First-principles data

N4Sc2SnZn in Pm | DFT-PBEsol (remark: without LO-TO splitting) | highest zone-center phonon 659 cm⁻¹